According to Stillinger-Weber (force field), Hg3Cd5Se6Te2 in R3m, rhombohedral (+0.75% strain applied along the [1-100] axis) has an average volume per atom of 29.4 Å^3/atom.
At the AM05 level, FePtB2 in Amm2 shows a calculated E_gap of 0.00 eV.
According to PBE0, Na3Cs3Sb2 in P3m1, trigonal (lattice fixed to that of Cs3Na3Bi2) has a calculated E_gap of 1.17 eV.
According to r²SCAN, Ga6InN4Sb3 in Cm, monoclinic has a density of states within about 0.4 eV of the Fermi energy of 0.220 states/eV per atom.
According to SevenNet-0 (machine-learned potential), PtFe7 in I4/mmm, tetragonal has a modulus of rigidity (Hill average) of 36.83 GPa, a Young's modulus (Voigt–Reuss–Hill average) of 104.2 GPa, an elastic stiffness constant C11 of 279.6 GPa, an elastic stiffness constant C12 of 140.4 GPa, an elastic stiffness constant C13 of 195.6 GPa and an elastic stiffness constant C33 of 221.1 GPa.
At the GGA-PBEsol level, AlGa5P2Sb4 in C2, monoclinic (biaxially strained by -2.4% in the (001) plane) shows a directionally averaged hole effective mass (harmonic mean) of 0.115 mₑ, a strain-induced change in total energy of 9.797 meV per atom and a ⟨σ∥⟩ (tension positive) of -2.571 GPa.
According to LDA, Cs2InBr5 in P4/mmm (on the lattice of Cs2InCl5) (remark: doubtful) has a directionally averaged hole effective mass (harmonic mean) of 0.763 mₑ.
At the PET-OMat-S (machine-learned potential) level, AlCoSe3 in Cmc21 (remark: without LO-TO splitting) shows a maximum zone-center phonon frequency (no LO-TO splitting) of 319 cm-1.
According to r²SCAN, MgCu2Sr2O2Se2 in I4/mmm, tetragonal (at 4 GPa) has an average volume per atom of 16.0 Å^3/atom.
According to GGA-PBEsol, ZnCd2Mg2S5 in P1, triclinic (P1-type order, 50% pairs of dissimilar atoms) has a ΔHf of -0.97 eV per atom.
According to r²SCANh+SOC, antiperovskite SnBa3O (biaxially strained by -3% in the (001) plane) has a strain-induced change in total energy of 18.42 meV per atom and a ⟨σ∥⟩ (tension positive) of -3.088 GPa.
According to r²SCAN, Al3CoPtRu in P4mm, tetragonal (biaxially strained by -3% in the (001) plane) has a total magnetic moment per atom of 0.07 μB per atom.
At the PBE0 level, HgZn7Se7Te in P3m1, trigonal (-1% strain applied along the [0001] axis) shows a calculated lowest direct band-gap energy E_dir of 1.854 eV.
At the r²SCAN level, CuP2CrSe6 in C2 shows a calculated E_gap of 0.57 eV.
At the r²SCAN level, CdSnMg2O4 in Pmm2 shows a photon energy at which the absorption coefficient reaches 10 μm⁻¹ of 1.657 eV, a 589 nm reflectivity of 18.80 %, a refractive index n (λ = 589 nm) of 2.329, an absorption index k at 589 nm of 0.624, a refractive index n (λ = 193 nm) of 1.789 and an absorption index k at 193 nm of 0.993.
At the LDA level, Al3Pu in R-3m, rhombohedral (remark: not the ground state) shows a density of states within about 0.4 eV of the Fermi energy of 1.717 states/eV per atom, a spin polarization near EF of 72.39 % and a largest on-site spin moment of 4.767 Bohr magnetons.
According to GGA-PBEsol, TiCuLa3S7 in P63, hexagonal has a calculated lowest direct band-gap energy E_dir of 1.592 eV.
At the PET-OMat-S+D3(BJ) (machine-learned potential) level, ScSb3Se4Te2 in Cm, monoclinic (-2% strain applied along the [010] axis) shows an average volume per atom of 27.5 Å^3/atom.
According to HSE, Sn3Cu6In2Sr4Ge5 in Fmm2, orthorhombic has a ΔHf of -0.36 eV per atom.
According to TASK, VWS4 in R3m, rhombohedral has a density of states within about 0.2 eV of the Fermi energy of 0.153 states/eV per atom, a spin polarization near EF of -50.51 % and a largest on-site spin moment of 1.181 Bohr magnetons.
According to HSE12s, AlNi2Nb in P4/mmm, tetragonal (remark: doubtful) has a mean Fermi speed of 7.000 10⁵ m/s.
According to LAK, Y2MgO4 in Cmce, orthorhombic (remark: doubtful: it includes the strain energy of another functional's geometry) has a ΔHf of -3.52 eV per atom.
According to rVV10, CBr4 in I-42m, tetragonal (at 1 GPa) has a directionally averaged hole effective mass (harmonic mean) of 1.138 mₑ.
At the HSE level, Pd2LuSb in Fm-3m, cubic shows an average volume per atom of 18.8 Å^3/atom.